1. Ba₂Zn₂P₃ (C2/m): r2SCAN+rVV10 one-dimensional rms displacement of Ba atoms at 298 K 0.095 Å, one-dimensional rms displacement of Zn atoms at 298 K 0.109 Å, one-dimensional rms displacement of P atoms at 298 K 0.092 Å
2. BaSi₂As₂ (P4₂mc): r2SCAN+rVV10 one-dimensional rms displacement of Ba atoms at 298 K 0.109 Å, one-dimensional rms displacement of Si atoms at 298 K 0.085 Å, one-dimensional rms displacement of As atoms at 298 K 0.090 Å
3. K₂HfF₆ (C2/c): r2SCAN one-dimensional rms displacement of K atoms at 298 K 0.126 Å, one-dimensional rms displacement of Hf atoms at 298 K 0.083 Å, one-dimensional rms displacement of F atoms at 298 K 0.126 Å
4. Sn2Sb2Se5 (P-3m1): r2SCAN+rVV10 one-dimensional rms displacement of Sn atoms at 298 K 0.124 Å, one-dimensional rms displacement of Sb atoms at 298 K 0.139 Å, one-dimensional rms displacement of Se atoms at 298 K 0.113 Å
5. Ba₂YAg₅S₆ (C2/m): r2SCAN one-dimensional rms displacement of Ag atoms at 298 K 0.149 Å, one-dimensional rms displacement of Ba atoms at 298 K 0.104 Å, one-dimensional rms displacement of Y atoms at 298 K 0.093 Å, one-dimensional rms displacement of S atoms at 298 K 0.104 Å
6. YAgS2 (P3m1): r2SCAN one-dimensional rms displacement of Ag atoms at 298 K 0.177 Å, one-dimensional rms displacement of Y atoms at 298 K 0.104 Å, one-dimensional rms displacement of S atoms at 298 K 0.104 Å
7. Gd₂WO₆ (P2/c): r2SCAN one-dimensional rms displacement of Gd atoms at 298 K 0.066 Å, one-dimensional rms displacement of W atoms at 298 K 0.056 Å, one-dimensional rms displacement of O atoms at 298 K 0.079 Å
8. SiSe₂ (P2₁/c): r2SCAN+rVV10 one-dimensional rms displacement of Si atoms at 298 K 0.132 Å, one-dimensional rms displacement of Se atoms at 298 K 0.147 Å
9. AgZn2F5 (Cmcm): r2SCAN one-dimensional rms displacement of Ag atoms at 298 K 0.152 Å, one-dimensional rms displacement of Zn atoms at 298 K 0.102 Å, one-dimensional rms displacement of F atoms at 298 K 0.133 Å
10. K₂NaInP₂ (Ibam): r2SCAN+rVV10 one-dimensional rms displacement of K atoms at 298 K 0.155 Å, one-dimensional rms displacement of Na atoms at 298 K 0.131 Å, one-dimensional rms displacement of In atoms at 298 K 0.104 Å, one-dimensional rms displacement of P atoms at 298 K 0.112 Å
11. BaYAgSe₃ (Cmcm): r2SCAN+rVV10 one-dimensional rms displacement of Ag atoms at 298 K 0.122 Å, one-dimensional rms displacement of Ba atoms at 298 K 0.114 Å, one-dimensional rms displacement of Y atoms at 298 K 0.094 Å, one-dimensional rms displacement of Se atoms at 298 K 0.099 Å
12. BaZn (Pm-3m): r2SCAN one-dimensional rms displacement of Ba atoms at 298 K 0.133 Å, one-dimensional rms displacement of Zn atoms at 298 K 0.169 Å
13. AuAsS (Pca21): r2SCAN+rVV10 one-dimensional rms displacement of Au atoms at 298 K 0.111 Å, one-dimensional rms displacement of As atoms at 298 K 0.108 Å, one-dimensional rms displacement of S atoms at 298 K 0.112 Å
14. chalcopyrite CuBSe₂: r2SCAN one-dimensional rms displacement of Cu atoms at 298 K 0.103 Å, one-dimensional rms displacement of B atoms at 298 K 0.082 Å, one-dimensional rms displacement of Se atoms at 298 K 0.074 Å
15. La₄Zr₃O₁₂ (P-1): r2SCAN one-dimensional rms displacement of La atoms at 298 K 0.068 Å, one-dimensional rms displacement of Zr atoms at 298 K 0.063 Å, one-dimensional rms displacement of O atoms at 298 K 0.084 Å
16. Mn3(BO3)2 (Pnnm): r2SCAN+U one-dimensional rms displacement of Mn atoms at 298 K 0.085 Å, one-dimensional rms displacement of B atoms at 298 K 0.074 Å, one-dimensional rms displacement of O atoms at 298 K 0.084 Å
17. La₃MnAlS₇ (P6₃): r2SCAN one-dimensional rms displacement of La atoms at 298 K 0.093 Å, one-dimensional rms displacement of Mn atoms at 298 K 0.102 Å, one-dimensional rms displacement of Al atoms at 298 K 0.091 Å, one-dimensional rms displacement of S atoms at 298 K 0.094 Å
18. BaSr₂CaTe₄ (P2/m): r2SCAN+rVV10 one-dimensional rms displacement of Ba atoms at 298 K 0.105 Å, one-dimensional rms displacement of Sr atoms at 298 K 0.110 Å, one-dimensional rms displacement of Ca atoms at 298 K 0.121 Å, one-dimensional rms displacement of Te atoms at 298 K 0.108 Å
19. Ga₂Ti₇O₆ (C2/m): r2SCAN one-dimensional rms displacement of Ga atoms at 298 K 0.068 Å, one-dimensional rms displacement of Ti atoms at 298 K 0.063 Å, one-dimensional rms displacement of O atoms at 298 K 0.067 Å
20. Li₂CrCl₄ (C2/m): r2SCAN+U one-dimensional rms displacement of Li atoms at 298 K 0.202 Å, one-dimensional rms displacement of Cr atoms at 298 K 0.123 Å, one-dimensional rms displacement of Cl atoms at 298 K 0.131 Å
21. CaTiSiO5 (C2/c): r2SCAN one-dimensional rms displacement of Ca atoms at 298 K 0.106 Å, one-dimensional rms displacement of Ti atoms at 298 K 0.072 Å, one-dimensional rms displacement of Si atoms at 298 K 0.060 Å, one-dimensional rms displacement of O atoms at 298 K 0.080 Å
22. Fe2Se3S (Pm): r2SCAN one-dimensional rms displacement of Fe atoms at 298 K 0.055 Å, one-dimensional rms displacement of Se atoms at 298 K 0.057 Å, one-dimensional rms displacement of S atoms at 298 K 0.062 Å
23. RbLiCl2 (Cmcm): r2SCAN+rVV10 one-dimensional rms displacement of Rb atoms at 298 K 0.159 Å, one-dimensional rms displacement of Li atoms at 298 K 0.155 Å, one-dimensional rms displacement of Cl atoms at 298 K 0.163 Å
24. Ca₃GaP₃ (Cmce): r2SCAN one-dimensional rms displacement of Ca atoms at 298 K 0.105 Å, one-dimensional rms displacement of Ga atoms at 298 K 0.090 Å, one-dimensional rms displacement of P atoms at 298 K 0.096 Å